Simulation summary

According to PET-OMat-S (machine-learned potential), Pd4TiGe3 (I4/mmm) has an average volume per atom of 16 Å^3/atom.